Calculated properties

Crystal  Symmetry  Case  Method  Remark  Result
initially unpassivated ruthenium (0001) surface with fluorine adsorbed to an areal density of 11.9 atoms/nm²  -  removal of one surface atom as RuF5(g), 0.76 nm² cell  rev-vdW-DF2//r2SCAN+rVV10  not checked against measurements; an upper bound  removal energy of the most easily removed site found, with surface species providing any ligands 6.10 eV
aqueous etch step in which acetic acid breaks the Hf-O bond of the HfO2 model cluster Hf(OH)3-OHf(OH)3  -  3 further explicit waters, etchant at 1 mol/L, a path on which the metal first binds the new group  ωB97M-V/SMD//B3LYP-D4  this method missed its lab check; the change with temperature is unreliable; the metal has fewer neighbors than in many solids, so may react far more easily than its film; the metal may hold too few waters; ωB97M-V's barriers on metals are below measured ones; forms with a further bridge, which can be much lower, were left out  effective activation Gibbs energy at 80 °C (maximum rise above the lowest preceding minimum, reactants included) 56.9 kJ/mol; log10 of the Eyring rate constant per bond (s⁻¹) at 80 °C and 1 M etchant 4.4
polar orthorhombic (Pca21) HfO2 with Ce on 12.5% of the cation sites  -  (111) film at 0% biaxial strain, one quasi-random Hf28Ce4O64 cell, single domain, axis 1 the long one and 3 along the polarization as counted from fluorite  r²SCAN  not checked against measurements  effective piezoelectric coefficient d33,f of a clamped film along the film normal -2.55 pm/V
gas-phase dissociation Mo(O)Me → MoMe + O  -  -  r2SCAN-D4//ωB97X-D3(BJ)  not checked against measurements  0 K bond dissociation energy 6.09 eV
gas-phase dissociation Ge(dmamp)2 → Ge(dmamp) + dmamp  -  dmamp: 1-dimethylamino-2-methyl-2-propoxo  r2SCAN-D4//ωB97X-D3(BJ)  not checked against measurements  0 K bond dissociation energy 3.74 eV
OH-terminated α-Al2O3(0001) with a bridging-OH coverage of 15.3 per nm²  -  reaction O-H* + O-WCl4* → (O)2WCl3* + HCl (later ligand exchange; following O-H* + WCl5 → O-WCl4* + HCl; the grafted W is bonded to one O of the surface), 1.37 nm² cell  r2SCAN+rVV10  -  product-state bond length of the newly formed W–O bond 1.85 angstrom
surface-bound Al(CH3CH(CH2)CH3)Cl2 on NiAl (110), Al/Ni-terminated  -  -  rev-vdW-DF2  -  ΔZPVE on adsorption -0.02 eV; net charge of the adsorbed species by Bader analysis -0.29 e; ΔWF on adsorption, 0.94 nm² per adsorbate -0.04 eV; upper end of the adsorbate's harmonic vibrational spectrum 2989 cm^-1
Ru_2/NH-TiN(111) (full NH layer on the next N sites)  -  lowest heaped or upright form  r2SCAN+rVV10  an idealized termination  minimum Ru–Ru distance within the cluster 2.17 angstrom; closest contact with a surface N atom 2.04 angstrom; Q_Bader of the cluster 0.20 e; m_s of the cluster (Hirshfeld, net) 1.6 Bohr magnetons; E_adh (vs. isolated cluster at its as-adsorbed geometry, positive if bound) 2.79 eV
NiSi2  Fm-3m  free-standing 4.97 nm thick (111) film, 48 atomic layers, both faces Si-terminated and cut 0.78 Å above the next Ni layer  r²SCAN  this method missed its lab check on elements' work functions  Φ 4.59 eV
solid Ga2(mmp)2(Me)4  -  molecular crystal, space group P21/c, 2 formula units per primitive cell, hypothetical packing copied from the In analogue  r2SCAN-D4//rev-vdW-DF2  the same calculation in rev-vdW-DF2 missed its lab check on differences between like compounds; melting and decomposition are ignored; this method overstates metal-organics' vapor pressures, on average over tenfold  log10 of the 25 °C saturation vapor pressure in Pa -0.7; log10 of the 50 °C saturation vapor pressure in Pa 0.7; log10 of the 100 °C saturation vapor pressure in Pa 2.9; log10 of the 150 °C saturation vapor pressure in Pa 4.7; temperature for a sublimation pressure of 1 Torr 353 K
I atom transfer from adsorbed SiCl2I2 to the Si-terminated (112) surface of tetragonal MoSi2, leaving SiCl2I*  -  -  r2SCAN+rVV10//rev-vdW-DF2  the same calculation in rev-vdW-DF2 missed its lab check  transition-state energy referenced to the vapor-phase reactant -0.57 eV
perovskite SrTiO3/CaZrO3 (001) superlattice  -  1 and 1 cation planes in turn, stress-free, space group Pc  HSE06 on r2SCAN+rVV10 geometries  not checked against measurements  computed electronic band gap 4.42 eV
gaseous SnEt  -  name: ethyltin  binary-encounter-Bethe (BEB) theory on Hartree-Fock orbitals with an ωB97M-V threshold  not checked against measurements  total electron impact ionisation cross-section at 8 eV 0.450 Å²; total electron impact ionisation cross-section at 10 eV 1.40 Å²; total electron impact ionisation cross-section at 12 eV 2.35 Å²; total electron impact ionisation cross-section at 15 eV 3.70 Å²; total electron impact ionisation cross-section at 20 eV 6.11 Å²; total electron impact ionisation cross-section at 30 eV 8.99 Å²
Cu2O(100) with 5.6 bridging OH/nm² (model of native copper oxide)  -  reaction Mo(CO)6 → Mo(CO)5* + CO, 1.43 nm² cell  rev-vdW-DF2//r2SCAN+rVV10  not checked against measurements  adsorbed-product state energy with respect to the isolated reactants 0.22 eV; reaction energy from the separated reactants to the separated products 0.43 eV; product desorption energy 0.21 eV
amorphous In-Ga-Zn oxide (In:Ga:Zn = 3:1:2)  -  O atom (neighbours In at 2.03 Å (which has 5 O), Ga at 2.08 Å (4 O), In at 2.14 Å (6 O), In at 2.19 Å (6 O); H at 2.29 Å; 2.29 Å from the defect) at interstitial H (charge -1; as H on metal; nearest metals Ga at 1.8 Å, In at 1.8 Å, Zn at 2.9 Å, In at 3.0 Å and In at 3.3 Å)  HSE06 ΔSCF on r2SCAN geometries  not checked against measurements; a learned potential made the glass; usually not the lowest form at this charge; without the cell's charged background, about 0.2 eV higher per unit of positive charge  O 1s XPS binding energy shift vs. the mean over O atoms in the defect-free film 0.07 eV
a-GaZnO (Ga:Zn = 2:1)  -  O atom (bonded to 3 Ga and 1 Zn; 2.96 Å from the defect) at interstitial H (charge +1; as a hydroxyl; nearest metals Ga at 2.4 Å, Ga at 2.5 Å, Zn at 2.8 Å, Zn at 2.9 Å and Zn at 3.3 Å)  r²SCAN  such values missed their lab check; a learned potential made the glass; includes a lasting rearrangement of the glass  ¹⁷O quadrupolar coupling constant C_Q 2.40 MHz; EFG asymmetry parameter η 0.14
Al(acac)(CH3)* on Mo(321)  -  acac: acetylacetonate  RPBE//rev-vdW-DF2  the same calculation in rev-vdW-DF2 missed its lab check  formation energy (reference phases: Al(s), CH4(g), H2O(g), H2(g)) 3.85 eV
interstitial O in amorphous In-Ga-Zn oxide (In:Ga:Zn = 1:4:1)  -  at a site where it rests at charge 0 as a peroxide ion, with O bonded to In at 2.17 Å, In at 2.23 Å, and O bonded to Ga at 1.93 Å, Ga at 2.02 Å  r²SCAN  a learned potential made the glass; not checked against measurements, and a related check on crystals missed; a single hole may be bound too weakly; one site in one model  effective U of the defect -0.30 eV
wurtzite GaN  -  manganese–vacancy complex (Mn_Ga–v_Ga), net spin 2 μB at charge -1 and 3 μB at charge -2  HSE  the spin is unsure; may be a broken-symmetry spin state; such energies were too low in their lab check  vertical PL energy, conduction band electron captured by the defect at q = -1 0.75 eV; vertical photoionization energy for electron emission from charge state -2 1.93 eV; vertical luminescence energy for valence-band hole capture, initial defect charge -2 1.28 eV; vertical absorption energy for exciting a valence band electron to the defect at charge -1 2.47 eV
rhenium interstitial in amorphous Ta4N5  -  relaxed from the largest voids, mean over sites  r²SCAN  a learned potential made the glass  Bader charge of Re at the transition state of the easiest hop 0.28 e; Bader volume of Re at the transition state of the easiest hop 17.8 Å3; local magnetic moment of Re at the transition state of the lowest-barrier jump 0.0 Bohr magnetons; d_min(Re–X), X = any atom, at the lowest-energy-barrier saddle point 2.04 angstrom
a-InGaO (In:Ga = 1:1)  -  O atom (bonded to 3 Ga; 2.46 Å from the defect) at an O vacancy holding one H (charge +1; as H on metal; the missing O was bonded to 2 In and 2 Ga; nearest metals In at 2.2 Å, Ga at 2.4 Å, Ga at 2.4 Å, In at 2.8 Å and Ga at 3.4 Å)  r²SCAN  such values missed their lab check; a learned potential made the glass  ¹⁷O quadrupolar coupling constant C_Q 6.64 MHz; EFG asymmetry parameter η 0.51
bare Cu(111)  -  ordered monolayer of the carboxylic acid C12H25NO2 (R-COOH → RCOO* + ½ H2, R = 11-aminoundecyl), 5.21 molecules per nm², 2 per cell  rev-vdW-DF2  not checked against measurements  energy change per molecule on reaction of the gas with the uncoated surface (negative if energy is released) -1.51 eV; ΔE_rxn per unit area (vs uncoated surface + gas, negative if exothermic) -7.9 eV/nm²; substrate workfunction (WF) before SAM deposition 5.07 eV
reaction [Cu(C4H5O6)(H2O)5]⁺ ⇌ [Cu(C4H4O6)(H2O)3] + 2 H2O + H⁺ in aqueous solution  -  ligand, in any protonation state: L-tartrate  r2SCAN-D4/SMD//B3LYP-D4 with 12 explicit outer waters  the same calculation in ωB97M-V/SMD missed its lab check; the method's mean absolute error on like measurements is 2.6 log units  −log₁₀ K_a (T = 25 °C) -6.2
a-Si3N4 slab terminated by NH2 (4.3 nm⁻²) and NH (4.3 nm⁻²)  -  reaction [C2H3O2]* + MoO2Cl2 → Cl* + [C2H3O2]MoO2Cl at a full inhibitor layer of acetic acid (bound by AcOH + NH2* → C2H3O2* + NH3; 4.3 per nm²), less one molecule per cell,, 1.16 nm² cell  r2SCAN+rVV10  not checked against measurements; its edge-sharing tetrahedra may be unusually reactive; one patch of a glass that a learned potential made; the slab has a lower form  adsorbed-product state energy with respect to the isolated reactants -0.04 eV; reaction energy from the separated reactants to the separated products 0.24 eV